When the elementary step CH3CH2I* → CH3CHI* + H* on F-covered Ir(111) with 11.6 preadsorbed F atoms per nm² (slab cell with a surface area of 1.03 nm²) is calculated with harmonic transition-state theory on optB88-vdW//rev-vdW-DF2 (remark: the same calculation in rev-vdW-DF2 missed its lab check on clean surfaces' barriers), the log₁₀ of the forward rate constant kf (s⁻¹) at 200 °C is 4.0, the log₁₀ of the forward rate constant kf (s⁻¹) at 300 °C is 5.3, the log₁₀ of the forward rate constant kf (s⁻¹) at 400 °C is 6.3 and the log10 of the site-normalized backward rate constant in s⁻¹ at unit coverages, 300 °C is 5.6. When an In atom (bonded to 6 O; 3.46 Å from the defect) at interstitial H (charge -1; as H on metal; nearest metals Zn at 1.6 Å, Zn at 1.7 Å, Zn at 2.0 Å, Zn at 2.6 Å and Zn at 3.4 Å) in amorphous In-Zn oxide (In:Zn = 1:3) is calculated with LAK on r2SCAN geometries (remark: such values missed their lab check, which had only other elements; a learned potential made the glass; usually not the lowest form at this charge; the sign means little, as η is near 1), the ¹¹⁵In quadrupole coupling C_Q (eQV_zz/h) is 229 MHz. When a free-standing ZrO2 slab (parent phase: tetragonal P42/nmc, orientation: (001), cation layers: 6) (indexing cell 3.6 Å × 3.6 Å × 5.2 Å, O-to-NH substitution density of 2 per 26 Å² per side) is calculated with HSE06 on r2SCAN+rVV10 geometries (remark: not checked against measurements; the bare film is only metastable), the reaction energy ΔE per replacement of O with NH on the pristine film, consuming NH3 and releasing H2O (negative if favourable) is 1.081 eV. We ran LAK on r2SCAN geometries on an O atom (bonded to 1 In, 1 Ga and 2 Zn; 2.89 Å from the defect) at interstitial H (charge -1; as a hydroxyl; nearest metals Zn at 2.6 Å, Zn at 2.6 Å, Zn at 2.6 Å, Ga at 2.6 Å and Zn at 2.8 Å) in a-InGaZnO (In:Ga:Zn = 1:3:6) (remark: such values missed their lab check; a learned potential made the glass; it may ionize in a larger cell; metals trap two of the electrons, and in HSE06 such forms are almost never as stable as charge +1; includes a lasting rearrangement of the glass) and found that its ¹⁷O C_Q is 2.13 MHz. When SiH3CH3 on the Si-terminated CoSi2(111) surface bearing 0.7 1,4-diisopropyl-1,4-diazabutadiene ligands per nm² (1.49 nm² cell, iPr-dad: 1,4-diisopropyl-1,4-diazabutadiene) is calculated with r2SCAN+rVV10//rev-vdW-DF2 (remark: the same calculation in rev-vdW-DF2 missed its lab check on clean surfaces; the clean surface's cell may differ in width), the adsorption energy penalty vs. the clean surface (positive = weaker binding) is -0.09 eV. When an O vacancy near the interface of amorphous Al2O3 on amorphous SiO2 (3.2 Å into the amorphous Al2O3 from interface 2, at a site bonded to 3 Al) is calculated with HSE06 (remark: one site in one model), the net spin magnetic moment in charge state +1 is 1 μ_B, the minimum aluminum–aluminum separation across the vacancy in the +1 charge state is 3.26 Å and the maximum Hirshfeld spin moment on a single atom (Al), charge state +1 is 0.48 μ_B. We ran r2SCAN-D4/SMD//B3LYP-D4 with no outer waters on the binding of C3H2O4²⁻ to [Ti(H2O)6]³⁺ in water to give [Ti(C3H2O4)(H2O)4]⁺ and 2 H2O (ligand, in any protonation state: malonate) (remark: the same calculation in ωB97M-V/SMD missed its lab check; the method's mean absolute error on like measurements is 10.1 log units) and found that its decadic logarithm of the complexation constant at 25 °C is 26.4. When the removal of one surface atom as LaBr3(g) on initially bare hexagonal La2O3(0001) after adsorption of 7.5 HBr per nm² (1.20 nm² slab cell) is calculated with RPBE//r2SCAN+rVV10 (remark: not checked against measurements; a rebuilt layer, which a real surface needn't reach; an upper bound), the E_rem, lowest value among the sites found, any ligands sourced from the surface is 3.83 eV. When Ge–Si oxidation by HO2⁻(aq) in SiGe modeled as the GeH2F-SiH3 cluster (3 extra explicit H2O, [etchant] = 1 M, multistep oxidation pathway) is calculated with PBE0-D3(BJ)/SMD//B3LYP-D4 (remark: this method missed its lab check; no saddle was found, so a constrained structure stands in for it), the Gibbs energy ΔG of the Ge–Si bond-breaking transition state TS3 at 25 °C referenced to infinitely separated reactants is 12.3 kJ/mol. When a C atom (in CH2; bonded to 2 H, and to 3 Cu of the surface) of the adsorbed product of the step Me* → CH2* + H* (earlier: Me is adsorbed alone) on clean Cu(111) (areal coverage of 1.14 per square nanometer) is calculated with PBEsol ΔSCF on r2SCAN+rVV10 geometries (remark: not checked against measurements; the product may have lower forms), the work-function-corrected C 1s binding energy shift vs. C with 4 bonded H neighbours in CH4 vapour (Φ of the adsorbate-free surface added) is -3.06 eV. We ran r²SCAN on an extra Co atom in amorphous Al2SiO5 (charge 0, mean over cells) (remark: a learned potential made the glass; an electronic state is unsure) and found that its Bader charge of Co at the transition state of migration is 0.26 e, its total magnetic moment at the transition state of migration is 2 μ_B, its first-neighbor distance of Co at the saddle point for migration is 2.00 Å and its glass strain energy at the top of the migration barrier is 1.35 eV. We ran LAK on r2SCAN geometries on a Zn atom (bonded to 5 O; 2.54 Å from the defect) at interstitial H (charge -1; as a hydroxyl; nearest metals Ga at 2.4 Å, Zn at 2.5 Å, In at 2.6 Å, In at 2.8 Å and In at 2.9 Å) in a-InGaZnO (In:Ga:Zn = 3:1:1) (remark: such values missed their lab check; a learned potential made the glass; it may ionize in a larger cell; metals trap two of the electrons, and in HSE06 such forms are almost never as stable as charge +1; includes a lasting rearrangement of the glass) and found that its ⁶⁷Zn NMR quadrupolar coupling parameter C_Q is -15.4 MHz.